Within r²SCAN, the recoil ejection of SiHCl from the surface of Si(100)-(2×1), with one H on each dimer atom, then modified (added HCl: 2.5 per nm²) (kick along the outward normal to the group SiHCl as a whole, which has 2 Si-Si bonds to the surface and whose Si lies 3.12 Å below the highest atom, 1.18 nm² cell at 0 K) (remark: this method missed its lab check on differences between elements' cohesive energies) is found to have an unrelaxed removal energy of neutral SiHCl (all atoms fixed) of 4.62 eV. Within RPBE on r2SCAN geometries, the recoil ejection of AlF from the surface of F-modified Al(110) (13.3 F nm⁻² added to the bare surface) (kick along the outward normal to the group AlF as a whole with ligands that it shared with its neighbours, which has 1 Al-Al, 5 Al-F and 1 F-Al bonds to the surface and whose Al lies 2.37 Å below the highest atom, 0.90 nm² cell at 0 K) (remark: the same calculation in r2SCAN missed its lab check on differences between elements' cohesive energies) is found to have an unrelaxed removal energy of neutral AlF (all atoms fixed) of 6.00 eV. Within HSE06 on r2SCAN geometries, the recoil ejection of HfF5 from the surface of rearranged form of fluorinated monoclinic HfO2(-111), with F, then modified (O replaced by 2 F: 1.5 per nm²) (kick along the outward normal to the group HfF5 as a whole with ligands that it shared with its neighbours, which has 2 Hf-O, 1 Hf-F and 5 F-Hf bonds to the surface and whose Hf lies 3.77 Å below the highest atom, 1.31 nm² cell at 0 K) (remark: not checked against measurements) is found to have an unrelaxed removal energy of neutral HfF5 (all atoms fixed) of 15.22 eV.